zinc-blende InSb (space group F-43m) by PBEsol → bulk modulus K 43 GPa [experiment: bulk modulus 46 GPa (zincblende)]
CuCoMnF6 (space group #163) by PBE+U → unit-cell parameter a 5.251 angstrom, lattice parameter c 9.291 angstrom
InAuAlAs3 (space group #8) by PBE+D3(BJ) → V/N 25.2 A^3/atom
Cs2PbSnBr2Cl4 (space group #139) by r2SCAN → unit-cell parameter a 7.942 angstrom, lattice parameter c 11.79 angstrom, ρ_calc 3.988 g/cm^3, avg. NN distance rNN 3.051 angstrom
CoAuIn2 (space group #65) by PBE → unit-cell parameter a 5.537 angstrom, b-axis lattice constant 9.618 angstrom, lattice parameter c 9.276 angstrom, ρ_calc 9.792 g/cm^3, avg. NN distance rNN 2.766 angstrom, shortest center-to-vertex distance in the Au coordination polyhedron 2.769 angstrom
Cs3FeF5 (space group #127) by r2SCAN → largest on-site spin moment 3.700 Bohr magnetons
TaV2 Laves phase (space group #227), -0.8% strain applied along the [111] axis by PET-OMat-S (machine-learned potential) → E_strain 0.281 meV per atom, σ_uniaxial (tensile > 0) -0.801 GPa
FeS2 (space group Pnnm), on the lattice of FeSe2 by PBEsol → modulus of rigidity (Hill average) 77.87 GPa, E_Hill 157.2 GPa, ν_VRH 0.009, polycrystalline longitudinal sound velocity 6.139 km s⁻¹, polycrystalline transverse sound velocity 4.320 km s⁻¹ [experiment: unstrained FeS2 (pyrite, Pa-3): shear modulus 132.5 GPa (isotropic polycrystalline average), Young's modulus 299.9 GPa, Poisson's ratio 0.16, longitudinal speed of sound 8.021 km/s, transverse speed of sound 5.45 km/s]
Mg6SeTe5 (space group #65), +0.8% (001) biaxial strain by MACE-MPA-0 (machine-learned potential) (remark: without LO-TO splitting) → highest phonon wavenumber at q = 0 (without LO–TO splitting) 172 1/cm
ordered Ba0.5Sr0.5ZrO3 (space group #160) by PBE → ρ_calc 5.652 g/cm^3, avg. NN distance rNN 2.234 angstrom, unit-cell parameter a 5.931 angstrom, lattice parameter c 14.56 angstrom, average of the 3 shortest interatomic distances from the Zr site 2.079 angstrom
Ta4Ru2C3N3 (space group #189), -1.5% (10-10) biaxial strain by PBEsol → V/N 10.3 A^3/atom
Y3Sc2GaN6 (space group P3m1) by r2SCAN → hole conductivity effective mass (directional harmonic mean) 0.546 m_0
HfZr2N3 (space group I4/mmm), +2% biaxial strain in the (100) plane by rSCAN (remark: doubtful: the k-mesh, or the interpolation on it, may be too coarse) → density of electronic states g(E) within roughly 0.2 eV on either side of the Fermi level 0.297 states/eV per atom
LaAgSeTe (space group #160), at 1 GPa by PET-MAD-S 1.6+D3(BJ) (machine-learned potential) (remark: doubtful: the cells may differ in a second way, such as a distortion that only some of them made, so their differences needn't come from the stated change) → V/N 28.2 A^3/atom
lithium niobite (LiNbO2), +3% biaxial strain parallel to (0001), zero out-of-plane strain by PBE0@PBE → computed Eg (direct) 2.904 eV
manganese mononitride (space group #225) by r2SCAN (remark: doubtful: it includes the strain energy of another functional's geometry) → energy relative to zinc blende -546.7 meV per atom